DFT results

H-terminated Si(111) (one H per surface Si atom), etch step (*Si)GeBr3 + H2O(g) → *SiH + GeBr3(OH)(g) (H2O breaking the last Ge-Si back bond), simulation cell of 1.15 nm²
functional: transition-state theory on HSE06-D3(BJ)//r²SCAN+rVV10
remark: r2SCAN+rVV10 missed its lab check on barriers
log10 of the forward rate per vacant site (s⁻¹) from the gas at a reactant partial pressure of 1 Torr and 25 °C: -35.4
log10 of the forward rate per vacant site (s⁻¹) from the gas at a reactant partial pressure of 1 Torr and 250 °C: -19.1
log10 of the forward rate per vacant site (s⁻¹) from the gas at a reactant partial pressure of 1 Torr and 600 °C: -10.3
log10 k (k in s⁻¹, reaction from the adsorbed state, 25 °C): -29.8
log10 k (k in s⁻¹, reaction from the adsorbed state, 250 °C): -12.3